CsKCN2 (space group Cm)
functional: r²SCAN shifted to the HSE06 gap
long-wavelength index of refraction: 1.73
electronic dielectric constant: 3.00
refractive index at 589 nm: 1.77
long-wavelength birefringence: 0.370
optical birefringence at 589 nm: 0.413
Abbe number (νd): 27